Q: What does SOGGA11 give for monoclinic Fe₄NiInGa [Cm] (remark: doubtful: it includes the strain energy of another functional's geometry)?
A: The enthalpy of mixing ΔH_mix from the R3̄m end members Fe₄NiGa₂ and Fe₄NiIn₂ is 13.09 meV/atom.